Calculated properties

* AgBaSb (10-12) surface (#194), AgSb-terminated, with 2 Ba beneath: r²SCAN+rVV10 surface energy σ 0.75 J m-2
* Fe4Pt (#87), dilute limit of Rh doping: r²SCAN (remark: it replaces Pt) heat of solution ΔH_sol at the solubility limit -0.04 eV, volume change -1.1 Å³ per solute atom, impurity magnetic moment 1.0 μ_B
* BaSnS3 (Pnma), Sn vacancy, in the growth that favours it most: r²SCAN+rVV10 with HSE06 band edges formation energy (E_F = E_g/2) 1.59 eV
* O8V3Zn (01-1) surface (#1), terminated by a half layer of O, with O and VO beneath and, on the other side, terminated by a half layer of O, with O and Zn beneath: r²SCAN mean surface energy γ 0.68 J m-2, average isotropic surface stress (positive = tensile) 1.1 N/m
* Ga0.938Fe0.062As (#216), random-alloy phase: r²SCAN E_f -0.41 eV/atom
* WMoSe4 (P-6m2), (0001) surface, ending in Se over W, from the bulk band edges: r²SCAN+rVV10 E_vac − E_CBM 4.06 eV
* HgZnS2 (P-4m2), Hg on Zn's site, in the growth that favours it most: r²SCAN with HSE06 band edges E_f(q = +2, E_F = E_VBM) 0.49 eV, E_f(q = +1, E_F = E_VBM) 0.44 eV, E_f(q = 0, E_F = E_VBM) 0.09 eV
* Mo0.381Cr0.619Si2 (#180), random-alloy phase: r²SCAN V/N 12.3 Å3/atom